First-principles data

When CeYBr₅ [P2₁/m] is calculated with r²SCAN+rVV10, the distance between the nearest yttrium and bromine atoms is 2.87 Å and the distance between the nearest cerium and bromine atoms is 3.01 Å.
When CaSiTeO₆ [P3̄1c] is calculated with DFT-r2SCAN, the distance between the nearest silicon and oxygen atoms is 1.80 Å, the distance between the nearest tellurium and oxygen atoms is 1.92 Å and the distance between the nearest calcium and oxygen atoms is 2.38 Å.
We ran r²SCAN+rVV10 on AcS [Fm3̄m] and found that its distance between the nearest actinium and sulfur atoms is 3.04 Å.
When Zr₃Ti₃CoAs₂ [P6̄2m] is calculated with DFT-r2SCAN, the distance between the nearest titanium and cobalt atoms is 2.45 Å, the distance between the nearest titanium and arsenic atoms is 2.79 Å and the distance between the nearest zirconium and arsenic atoms is 2.79 Å.
When C₄H₄Li₂O₆ [P2₁/c] is calculated with r²SCAN+rVV10, the distance between the nearest hydrogen and oxygen atoms is 0.99 Å, the distance between the nearest hydrogen and carbon atoms is 1.09 Å, the distance between the nearest carbon and oxygen atoms is 1.26 Å and the distance between the nearest lithium and oxygen atoms is 1.89 Å.
When GdTmAg₂O₄ [P3̄m1] is calculated with DFT-r2SCAN, the distance between the nearest silver and oxygen atoms is 2.06 Å, the distance between the nearest thulium and oxygen atoms is 2.25 Å and the distance between the nearest gadolinium and oxygen atoms is 2.30 Å.
When Ba₂Pu₂O₇ [Imma] is calculated with r²SCAN+U, the distance between the nearest plutonium and oxygen atoms is 2.03 Å and the distance between the nearest barium and oxygen atoms is 2.56 Å.
We ran DFT-r2SCAN on Li₂DyErS₄ [P2/m] and found that its distance between the nearest erbium and sulfur atoms is 2.71 Å, its distance between the nearest dysprosium and sulfur atoms is 2.72 Å and its distance between the nearest lithium and sulfur atoms is 2.72 Å.
We ran r²SCAN+rVV10 on C₂H₈NO₆P [P2₁/c] and found that its distance between the nearest hydrogen and oxygen atoms is 1.01 Å, its distance between the nearest hydrogen and nitrogen atoms is 1.02 Å, its distance between the nearest carbon and hydrogen atoms is 1.09 Å, its distance between the nearest carbon and oxygen atoms is 1.22 Å and its distance between the nearest phosphorus and oxygen atoms is 1.50 Å.
We ran DFT-r2SCAN on Na₆ZrO₅ [I4mm] and found that its distance between the nearest zirconium and oxygen atoms is 1.99 Å and its distance between the nearest sodium and oxygen atoms is 2.23 Å.
We ran r²SCAN+U on BiCrO₃ [P2₁/c] and found that its distance between the nearest chromium and oxygen atoms is 1.93 Å and its distance between the nearest bismuth and oxygen atoms is 2.09 Å.
When LaPd₁₅Bi₄ [P4/mmm] is calculated with DFT-r2SCAN, the Pd–Pd nearest-neighbor distance is 2.86 Å, the distance between the nearest palladium and bismuth atoms is 2.87 Å and the distance between the nearest lanthanum and palladium atoms is 2.93 Å.
When CoNi4 [I4/m] is calculated with DFT-r2SCAN, the Ni–Ni nearest-neighbor distance is 2.44 Å and the distance between the nearest cobalt and nickel atoms is 2.45 Å.
When CuCo₄AlSe₈ [F4̄3m] is calculated with DFT-r2SCAN, the distance between the nearest cobalt and selenium atoms is 2.36 Å, the distance between the nearest aluminum and selenium atoms is 2.40 Å and the distance between the nearest copper and selenium atoms is 2.42 Å.
We ran DFT-r2SCAN on GdIn [Pmmm] and found that its distance between the nearest gadolinium and indium atoms is 3.33 Å.
We ran r²SCAN+U on Co₃(AsO₄)₂ [P2₁/c] and found that its distance between the nearest arsenic and oxygen atoms is 1.68 Å and its distance between the nearest cobalt and oxygen atoms is 1.95 Å.